{"formula": "C32H28CuN4O8", "sg": "P-1", "xc": "r²SCAN+rVV10", "N 2p electron count per atom (filled states)": 3.7, "band center ε_2p − E_VBM of occupied N states [eV]": -4.42, "H 1s electron count per atom (filled states)": 0.7, "band center ε_1s − E_VBM of occupied H states [eV]": -5.94, "Cu 3d electron count per atom (filled states)": 9.3, "band center ε_3d − E_VBM of occupied Cu states [eV]": -2.05}
{"formula": "Hf4NiAs", "sg": "I422, No. 97", "xc": "r2SCAN", "Hf 5d electron count per atom (filled states)": 3.1, "mean energy of the filled hafnium 5d states measured from the Fermi level [eV]": -1.82, "Ni 3d electron count per atom (filled states)": 8.8, "mean energy of the filled nickel 3d states measured from the Fermi level [eV]": -2.22, "As 4s electron count per atom (filled states)": 1.4, "mean energy of the filled arsenic 4s states measured from the Fermi level [eV]": -12.34}
{"formula": "In2Se5", "sg": "C2/m", "xc": "r²SCAN+rVV10", "In 5s electron count per atom (filled states)": 1.0, "band center ε_5s − E_VBM of occupied In states [eV]": -5.95, "In 5p electron count per atom (filled states)": 1.6, "Se 4p electron count per atom (filled states)": 4.3, "band center ε_4p − E_VBM of occupied Se states [eV]": -2.54}
{"formula": "BaCu2Sb2", "sg": "P4/nmm, No. 129", "xc": "r2SCAN", "Sb 5p electron count per atom (filled states)": 4.1, "mean energy of the filled antimony 5p states measured from the Fermi level [eV]": -2.89}
{"formula": "Ti10PtSb5", "sg": "I422, No. 97", "xc": "r2SCAN", "Ti 3d electron count per atom (filled states)": 3.0, "mean energy of the filled titanium 3d states measured from the Fermi level [eV]": -1.50, "Pt 5d electron count per atom (filled states)": 8.9, "mean energy of the filled platinum 5d states measured from the Fermi level [eV]": -4.09, "Sb 5s electron count per atom (filled states)": 1.5, "mean energy of the filled antimony 5s states measured from the Fermi level [eV]": -10.57}
{"formula": "Sr2Pd12Si7", "sg": "P-6", "xc": "r2SCAN", "Pd 4d electron count per atom (filled states)": 9.3, "mean energy of the filled palladium 4d states measured from the Fermi level [eV]": -3.75, "Si 3p electron count per atom (filled states)": 2.9, "mean energy of the filled silicon 3p states measured from the Fermi level [eV]": -3.82}
{"formula": "YScRhZn", "sg": "F-43m, No. 216", "xc": "r2SCAN", "Y 4d electron count per atom (filled states)": 2.4, "mean energy of the filled yttrium 4d states measured from the Fermi level [eV]": -2.18, "Sc 3d electron count per atom (filled states)": 1.8, "mean energy of the filled scandium 3d states measured from the Fermi level [eV]": -1.86, "Rh 4d electron count per atom (filled states)": 8.4, "mean energy of the filled rhodium 4d states measured from the Fermi level [eV]": -2.49}
{"formula": "Ag2HgSeBr2", "sg": "Cmc21", "xc": "r²SCAN+rVV10", "Ag 4d electron count per atom (filled states)": 9.9, "band center ε_4d − E_VBM of occupied Ag states [eV]": -2.66, "Hg 5d electron count per atom (filled states)": 9.9, "band center ε_5d − E_VBM of occupied Hg states [eV]": -6.78, "Se 4p electron count per atom (filled states)": 4.7, "band center ε_4p − E_VBM of occupied Se states [eV]": -2.85}
{"formula": "C16H19NO3", "sg": "P-1, No. 2", "xc": "r²SCAN+rVV10", "N 2p electron count per atom (filled states)": 3.2, "band center ε_2p − E_VBM of occupied N states [eV]": -5.17}
{"formula": "YAg2Zn", "sg": "Cmcm, No. 63", "xc": "r2SCAN", "Y 4d electron count per atom (filled states)": 2.3, "mean energy of the filled yttrium 4d states measured from the Fermi level [eV]": -2.02, "Ag 4d electron count per atom (filled states)": 9.8, "mean energy of the filled silver 4d states measured from the Fermi level [eV]": -5.12, "Zn 3d electron count per atom (filled states)": 10, "mean energy of the filled zinc 3d states measured from the Fermi level [eV]": -7.45}
{"formula": "Cr2FeB2", "sg": "Immm, No. 71", "xc": "r2SCAN", "Cr 3d electron count per atom (filled states)": 5.1, "mean energy of the filled chromium 3d states measured from the Fermi level [eV]": -2.62, "Fe 3d electron count per atom (filled states)": 6.8, "mean energy of the filled iron 3d states measured from the Fermi level [eV]": -2.72, "B 2p electron count per atom (filled states)": 2.6, "mean energy of the filled boron 2p states measured from the Fermi level [eV]": -4.82}
{"formula": "Mg4AgGa", "sg": "C2/m", "xc": "r2SCAN", "Ag 4d electron count per atom (filled states)": 9.9, "mean energy of the filled silver 4d states measured from the Fermi level [eV]": -5.56, "Ga 4s electron count per atom (filled states)": 1.7, "mean energy of the filled gallium 4s states measured from the Fermi level [eV]": -6.12, "Ga 4p electron count per atom (filled states)": 3.3, "mean energy of the filled gallium 4p states measured from the Fermi level [eV]": -2.87}
{"formula": "thortveitite-type Ni2As2O7", "xc": "r²SCAN+U", "O 2p electron count per atom (filled states)": 5.1, "band center ε_2p − E_VBM of occupied O states [eV]": -2.80}
{"formula": "Mn3Ru3ZnP4", "sg": "P-6m2, No. 187", "xc": "r2SCAN", "Mn 3d electron count per atom (filled states)": 5.7, "mean energy of the filled manganese 3d states measured from the Fermi level [eV]": -2.82, "Ru 4d electron count per atom (filled states)": 7.4, "mean energy of the filled ruthenium 4d states measured from the Fermi level [eV]": -3.19, "Zn 3d electron count per atom (filled states)": 10, "mean energy of the filled zinc 3d states measured from the Fermi level [eV]": -7.91}
{"formula": "AuSn3As", "sg": "C2/m, No. 12", "xc": "r²SCAN+rVV10", "Au 5d electron count per atom (filled states)": 9.5, "mean energy of the filled gold 5d states measured from the Fermi level [eV]": -5.54, "Sn 5s electron count per atom (filled states)": 1.6, "mean energy of the filled tin 5s states measured from the Fermi level [eV]": -7.15, "Sn 5p electron count per atom (filled states)": 2.4, "mean energy of the filled tin 5p states measured from the Fermi level [eV]": -3.35}
{"formula": "Mn3FeRh12", "sg": "P4/mmm", "xc": "r2SCAN", "Mn 3d electron count per atom (filled states)": 5.5, "mean energy of the filled manganese 3d states measured from the Fermi level [eV]": -2.81, "Fe 3d electron count per atom (filled states)": 6.4, "mean energy of the filled iron 3d states measured from the Fermi level [eV]": -3.60, "Rh 4d electron count per atom (filled states)": 8.3, "mean energy of the filled rhodium 4d states measured from the Fermi level [eV]": -2.82}
{"formula": "K2Hf2S5", "sg": "C2/c", "xc": "r²SCAN+rVV10", "K 3p electron count per atom (filled states)": 6.0, "band center ε_3p − E_VBM of occupied K states [eV]": -12.65, "Hf 5d electron count per atom (filled states)": 2.6, "S 3p electron count per atom (filled states)": 4.8, "band center ε_3p − E_VBM of occupied S states [eV]": -1.72}
{"formula": "W2CrAl", "sg": "Immm, No. 71", "xc": "r2SCAN", "W 5d electron count per atom (filled states)": 5.0, "mean energy of the filled tungsten 5d states measured from the Fermi level [eV]": -2.84, "Cr 3d electron count per atom (filled states)": 5.1, "mean energy of the filled chromium 3d states measured from the Fermi level [eV]": -2.08, "Al 3p electron count per atom (filled states)": 2.4, "mean energy of the filled aluminum 3p states measured from the Fermi level [eV]": -3.59}
{"formula": "ordered CaGa0.5Al3.5", "sg": "P4mm, No. 99", "xc": "r2SCAN", "Ga 4s electron count per atom (filled states)": 1.1, "mean energy of the filled gallium 4s states measured from the Fermi level [eV]": -7.33, "Ga 4p electron count per atom (filled states)": 2.7, "mean energy of the filled gallium 4p states measured from the Fermi level [eV]": -3.29, "Al 3p electron count per atom (filled states)": 2.4, "mean energy of the filled aluminum 3p states measured from the Fermi level [eV]": -3.55}
{"formula": "BaZnIn3", "sg": "I4mm", "xc": "r2SCAN", "Ba 5p electron count per atom (filled states)": 6.0, "mean energy of the filled barium 5p states measured from the Fermi level [eV]": -13.86, "Zn 3d electron count per atom (filled states)": 10, "mean energy of the filled zinc 3d states measured from the Fermi level [eV]": -7.48, "In 5s electron count per atom (filled states)": 1.3, "mean energy of the filled indium 5s states measured from the Fermi level [eV]": -5.37}
{"formula": "Ti6NbAl5", "sg": "Cmmm", "xc": "r2SCAN", "Ti 3d electron count per atom (filled states)": 3.0, "mean energy of the filled titanium 3d states measured from the Fermi level [eV]": -1.67, "Nb 4d electron count per atom (filled states)": 4.5, "mean energy of the filled niobium 4d states measured from the Fermi level [eV]": -1.71, "Al 3p electron count per atom (filled states)": 2.4, "mean energy of the filled aluminum 3p states measured from the Fermi level [eV]": -2.94}
{"formula": "Ta5Mn4Rh", "sg": "P4/mmm", "xc": "r2SCAN", "Ta 5d electron count per atom (filled states)": 4.0, "mean energy of the filled tantalum 5d states measured from the Fermi level [eV]": -3.08, "Mn 3d electron count per atom (filled states)": 6.0, "mean energy of the filled manganese 3d states measured from the Fermi level [eV]": -2.14, "Rh 4d electron count per atom (filled states)": 8.2, "mean energy of the filled rhodium 4d states measured from the Fermi level [eV]": -3.72}
{"formula": "Ba3Bi4O12", "sg": "Im-3m, No. 229", "xc": "r2SCAN", "Ba 5p electron count per atom (filled states)": 5.9, "mean energy of the filled barium 5p states measured from the Fermi level [eV]": -11.71, "Bi 6s electron count per atom (filled states)": 1.2, "mean energy of the filled bismuth 6s states measured from the Fermi level [eV]": -9.33, "Bi 6p electron count per atom (filled states)": 1.1, "mean energy of the filled bismuth 6p states measured from the Fermi level [eV]": -5.04}
{"formula": "Cs3MoS3", "sg": "C2/m, No. 12", "xc": "r²SCAN+rVV10", "Cs 5p electron count per atom (filled states)": 6.0, "band center ε_5p − E_VBM of occupied Cs states [eV]": -9.11, "Mo 4d electron count per atom (filled states)": 5.0, "band center ε_4d − E_VBM of occupied Mo states [eV]": -2.60, "S 3p electron count per atom (filled states)": 5.0, "band center ε_3p − E_VBM of occupied S states [eV]": -2.58}